Calculated properties

Task: estimate the r2SCAN result for the (312) surface of Co2Be [I4/mcm].
Answer: work function φ 4.56 eV

Q: What does r2SCAN give for the (110) surface of Fe3GeH [Pm-3m]?
A: The work function φ is 4.45 eV.

Task: estimate the r2SCAN result for the (100) surface plane of ScCuSn [F-43m].
Answer: work function φ 3.77 eV

Task: estimate the r2SCAN result for the (123) surface plane of Ru$_{5}$PdGa$_{6}$ [Immm].
Answer: work function φ 4.74 eV

Task: estimate the r2SCAN result for the (10-11) surface of La2Ni17 [R-3m].
Answer: work function φ 3.66 eV

Task: estimate the r2SCAN result for the (111) surface plane of CsCl-type TiCo.
Answer: work function φ 3.62 eV

Task: estimate the r2SCAN result for the (01-12) surface plane of corundum-type dititanium trioxide [R-3c].
Answer: work function φ 2.93 eV
Experiment gives Ti2O3 (R-3c) a work function of 3.9 eV (single crystal, (10-12) face, UHV cleaved).

Q: What does r2SCAN give for the (210) surface plane of Fe$_{7}$Si [Pm-3]?
A: The work function φ is 4.47 eV.

Q: What does r2SCAN give for the (10-11) surface plane of SrAuP [P6$_{3}$/mmc]?
A: The work function φ is 2.44 eV.

Task: estimate the r2SCAN result for the (101) surface plane of Mn$_{5}$PdPt$_{4}$ [P4/m].
Answer: work function φ 4.31 eV

Task: estimate the r2SCAN+rVV10 result for the (150) surface plane of Zn$_{2}$SnSb$_{2}$ [Cmcm].
Answer: work function φ 4.76 eV

Q: What does r2SCAN give for the (221) surface plane of LiNbRu$_{2}$ [Fm-3m]?
A: The work function φ is 3.86 eV.

Q: What does r2SCAN give for the (311) surface plane of Fe$_{2}$MoAl [Fm-3m]?
A: The work function φ is 4.06 eV.

Task: estimate the r2SCAN result for the (331) surface plane of D03 triiron aluminide.
Answer: work function φ 4.33 eV

Task: estimate the r2SCAN result for the (100) surface plane of Cu$_{5}$AuSn$_{2}$ [Pmm2].
Answer: work function φ 4.60 eV

Task: estimate the r2SCAN result for the (211) surface plane of barium boride [Pm-3m].
Answer: work function φ 3.41 eV
When BaB6 (Pm-3m) is measured, the work function is 3.45 eV (Richardson work function, thermionic emission).

Q: What does r2SCAN give for the (010) surface plane of YNi$_{2}$ [Cmcm] (no spin)?
A: The work function φ is 2.41 eV.